Calculated properties

Crystal & System & Method & Remark & Ruthenium-chlorine distance in the activated complex (bond being broken) [Å] & TS imaginary mode frequency with a frozen slab (absolute value) [1/cm] & q$_{Bader}$(ads) at the TS [e] & Zero-point energy contribution to the forward activation barrier [eV] \\
\hline
RuCl2(CO)3* → RuCl(CO)3* + Cl* on the Al-terminated RuAl(100) surface with 5.6 CH3/nm² preadsorbed & periodic surface cell of 1.07 square nanometres & rev-vdW-DF2 & the layer rearranges into a higher form than its reference, and a lower one may exist & 3.06 & 68 & -2.42 & -0.03 \\